Computed values

Crystal; Symmetry; System; Theory; Remark; Result; expt.
Ba1 O3 Pt1; No. 63; -; LDA; -; atomic volume 13.2 Å^3/atom; -
Cs1 N1 Sb1; No. 12; -; LDA; -; atomic volume 32.2 Å^3/atom; -
Ga3Al2As4Sb; Cm; -; PET-MAD-S 1.6 (machine-learned potential); -; bulk modulus 62 GPa; -
zinc-blende ZnS; F-43m; -; B1WC; -; calculated E_gap 3.18 eV; band gap = 3.84 eV (β, zincblende)
Br4 Cl1 I1 Y2; No. 8; -; MACE-MPA-0+D3(BJ) (machine-learned potential); -; bulk modulus 8 GPa; -
Mg1 Pb3 S2 Se2; No. 160; -; r2SCAN+SOC; doubtful: the gap is so narrow that the bands may be inverted; orientationally averaged effective hole mass (harmonic average) 0.133 mₑ; -
La1 Pt1 Sn1; No. 187; ε_biax = -2.4% in the (11-20) plane; HSEsol; -; calculated E_gap 0.00 eV; -
B1 Na1 O4 Zr1; No. 82; -; TPSS; -; calculated smallest direct gap 4.795 eV; -
K1 Li1 Te1; No. 129; -; HSE06; -; calculated E_gap 3.27 eV; -
C2 N2 Se2 Sr1; No. 15; -; PBEsol; without LO-TO splitting; highest phonon wavenumber at q = 0 (without LO–TO splitting) 2035 1/cm; -
La4PAsBiSb; P2/m; -; r2SCAN; -; formation energy from the elements -1.60 eV atom⁻¹; -
Ga2 Mg2 Sr1 Zn2; No. 166; -; r2SCAN; -; "unit-cell parameter a 4.390 Å; lattice parameter c 26.70 Å; ρ_calc 4.545 g/cm^3; average nearest-neighbor distance 2.748 Å"; -
As1 N2 Si1 Ti4; No. 187; -; PBEsol; without LO-TO splitting; highest phonon wavenumber at q = 0 (without LO–TO splitting) 587 1/cm; -
Ge1 Ru2 Sb1; No. 26; -; r2SCAN; -; formation energy from the elements -0.16 eV atom⁻¹; -
Fe1 La3 Sb1; No. 99; -; optB88-vdW; -; atomic volume 28.8 Å^3/atom; -
Li6AsSb; P-6m2; -; HSE12s; -; "calculated smallest direct gap 2.209 eV; orientationally averaged effective hole mass (harmonic average) 0.412 mₑ"; -
Al2 Ga1 In3 Sb6; No. 8; -; PBEsol; -; atomic volume 31.6 Å^3/atom; -
Zn2HgSe2Te; Cm; +2.25% shear strain between [100] and [010]; PET-MAD-S 1.6 (machine-learned potential); without LO-TO splitting; highest phonon wavenumber at q = 0 (without LO–TO splitting) 211 1/cm; -
Cr1 V1 W1; No. 42; -; WC; -; calculated E_gap 0.00 eV; -
Fe3CoMn2; P4/mmm; -; HSE06; doubtful: the cell isn't fully relaxed; calculated E_gap 0.00 eV; -
BaSrSbI; R3m; -; HSE06; -; average electron effective mass 0.41 mₑ; -
Al2 S1 Se2; No. 8; cell parameters taken from Ga2SSe2; HSEsol; -; calculated E_gap 2.18 eV; -
Pb4 S4 Se1 Zn1; No. 160; -; MACE-MPA-0 (machine-learned potential); -; formation energy from the elements -0.43 eV atom⁻¹; -
Cu1 P1 S3; No. 136; uniaxial strain ε = +3.6% along [001]; PET-MAD-S 1.6 (machine-learned potential); -; atomic volume 21.0 Å^3/atom; -
Ag1 In1 Sr1; No. 44; ε_biax = -2.25% in the (001) plane, all other strains zero; HSE06; -; calculated E_gap 0.00 eV; -
Ca2SrWO6; C2/m; -; r2SCAN+D3(BJ); without LO-TO splitting; highest phonon wavenumber at q = 0 (without LO–TO splitting) 817 1/cm; -
C1 Ga2 Ru2 Y1; No. 123; -; HSE06; -; bulk modulus 176 GPa; -
Al4 As4 Ga1 Sb1; No. 119; -; r2SCAN; doubtful; ε_s 11.3; -
zinc-blende CdTe; -; ε_biax = +2% in the (111) plane, all other strains zero; vdW-DF2; -; "ΔE vs. the undeformed cell 5.458 meV per atom; average in-plane normal stress (+ tensile, − compressive) 1.207 GPa"; -
Co1 Ge1 Nb1; No. 129; -; r2SCAN+rVV10; -; density of states within about 0.2 eV of the Fermi energy 0.394 states/eV per atom; -
Fe6SiGe2; P-62m; -; optB88-vdW; -; "density of states within about 0.2 eV of the Fermi energy 0.646 states/eV per atom; spin polarization near the Fermi level -56.61 %; maximum site-projected spin moment 2.292 μB"; -
C3 N1 Nb4; No. 65; -; r2SCAN+SOC; -; atomic volume 11.2 Å^3/atom; -